| crystal | space group | theory | result |
|---|---|---|---|
| triclinic C4H6Ag2F6O7S2 | P-1 | r²SCAN+rVV10 | C11 25.6 GPa; C12 17.4 GPa; C13 10.9 GPa; C22 29.0 GPa; C23 10.3 GPa; C33 32.5 GPa |
| LaMg2Ga | Cmcm | r2SCAN | C11 92.1 GPa; C12 25.9 GPa; C13 47.3 GPa; C22 109 GPa; C23 20.7 GPa; C33 56.2 GPa |
| monoclinic AlPt2Y2 | C2/c | r2SCAN | C46 8.5 GPa |
| tetragonal ZnCo2Ta2 | P4/mbm | r2SCAN | C11 263 GPa; C12 161 GPa; C13 138 GPa; C33 327 GPa; C44 103 GPa; C66 106 GPa |
| hexagonal Al3CuMg2 | P63/mmc | r2SCAN | C11 140 GPa; C12 61.3 GPa; C13 31.8 GPa; C33 182 GPa; C44 39.8 GPa |
| orthorhombic GaAuCa2 | Amm2 | r2SCAN | C44 20.9 GPa; C55 20.4 GPa; C66 26.4 GPa |
| rhombohedral Ga3Sc4 | R-3 | r2SCAN | C11 152 GPa; C12 55.8 GPa; C13 40.7 GPa; C33 139 GPa; C44 37.2 GPa; C14 -9.2 GPa |
| tetragonal Nb5Te4 | I4/m | r2SCAN | C11 135 GPa; C12 85.1 GPa; C13 58.0 GPa; C33 86.7 GPa; C44 61.4 GPa; C66 53.0 GPa |
| triclinic C9H14O3 | P-1 | r²SCAN+rVV10 | C24 1.1 GPa; C25 -1.0 GPa; C26 -1.5 GPa; C34 2.7 GPa; C35 -0.3 GPa; C36 -1.8 GPa |
| hexagonal Mn3N | P6322 | r2SCAN | C11 191 GPa; C12 42.2 GPa; C13 41.5 GPa; C33 194 GPa; C44 81.2 GPa |
| Mg5Au4Ga | P4/mmm | r2SCAN | C11 101 GPa; C12 75.6 GPa; C13 71.4 GPa; C33 98.2 GPa; C44 52.5 GPa; C66 51.7 GPa |
| orthorhombic PdMgSr6 | Amm2 | r2SCAN | C44 1.8 GPa; C55 5.1 GPa; C66 11.2 GPa |
| triclinic C8H9N3O2 | P-1 | r²SCAN+rVV10 | C11 17.6 GPa; C12 10.0 GPa; C13 6.3 GPa; C22 19.4 GPa; C23 15.3 GPa; C33 39.5 GPa |
| Fe(PO4)F | C2/c | r²SCAN+U | C46 -3.0 GPa |
| triclinic Mo2FeSe4 | P-1 | r2SCAN | C45 1.3 GPa; C46 -0.7 GPa; C56 -0.6 GPa |
| rhombohedral Pt7Pd2Ca2Sr | R-3m | r2SCAN | C11 250 GPa; C12 110 GPa; C13 96.9 GPa; C33 264 GPa; C44 53.4 GPa; C14 11.4 GPa |
| triclinic V6Fe4Cu3O24 | P1 | r²SCAN+U | C45 1.7 GPa; C46 -6.2 GPa; C56 3.1 GPa |
| CaSc5Pt6 | Cmmm | r2SCAN | C11 202 GPa; C12 93.0 GPa; C13 111 GPa; C22 184 GPa; C23 107 GPa; C33 173 GPa |
| rhombohedral Ga6RuNiBa2 | R-3m | r2SCAN | C11 125 GPa; C12 55.3 GPa; C13 50.8 GPa; C33 119 GPa; C44 56.1 GPa; C14 -19.8 GPa |
| tetragonal Cu2Pd5Nb | I4/mmm | r2SCAN | C11 277 GPa; C12 141 GPa; C13 164 GPa; C33 228 GPa; C44 99.3 GPa; C66 92.8 GPa |
| cubic Ag3Pt | Pm-3m | r2SCAN | C11 164 GPa; C12 123 GPa; C44 52.9 GPa |
| C4H6ON2S2 | P-1 | r²SCAN+rVV10 | C44 6.3 GPa; C55 6.0 GPa; C66 7.3 GPa; C14 -3.3 GPa; C15 6.5 GPa; C16 -6.5 GPa |
| monoclinic SnCa2SrSe4 | P2/m | r²SCAN+rVV10 | C11 90.1 GPa; C12 26.8 GPa; C13 38.5 GPa; C22 91.6 GPa; C23 36.5 GPa; C33 84.3 GPa |
| monoclinic MgGeF4 | C2 | r²SCAN+rVV10 | C46 -8.1 GPa |
| triclinic C36H44 | P-1 | r²SCAN+rVV10 | C11 34.8 GPa; C12 13.9 GPa; C13 7.2 GPa; C22 18.6 GPa; C23 7.6 GPa; C33 24.4 GPa |
| monoclinic BiSn4In | C2/m | r2SCAN | C46 4.7 GPa |
| monoclinic Au3Ca2Si | Cm | r2SCAN | C44 32.9 GPa; C55 33.4 GPa; C66 26.2 GPa; C15 8.0 GPa; C25 16.1 GPa; C35 7.2 GPa |
| monoclinic C10H10N4O | Cc | r²SCAN+rVV10 | C46 0.4 GPa |
| monoclinic CrMoY2Si2C | Cm | r2SCAN | C44 109 GPa; C55 83.0 GPa; C66 81.1 GPa; C15 27.5 GPa; C25 -2.0 GPa; C35 -4.2 GPa |
| HfZrNi4Ga2 | P-6m2 | r2SCAN | C11 285 GPa; C12 129 GPa; C13 108 GPa; C33 269 GPa; C44 63.3 GPa |
| monoclinic AuSr2Ba4 | C2/m | r2SCAN | C11 20.3 GPa; C12 4.2 GPa; C13 10.4 GPa; C22 21.1 GPa; C23 8.2 GPa; C33 11.2 GPa |
| monoclinic RuLa2CaC4 | C2/m | r2SCAN | C46 10.2 GPa |